DFT results

Task: estimate the r²SCAN+rVV10 result for Ca2Ga3Ir4Zn (#115).
Answer: calculated energy band gap 0.00 eV

Q: What does hybrid DFT (HSE06) give for AuSb2U (#129) (biaxially strained by +1% in the (001) plane)?
A: The calculated energy band gap is 0.00 eV.